{"compound": "HfTi3O8", "space_group": "C2/m", "method": "PBEsol", "volume [Å³ per atom]": 10.8}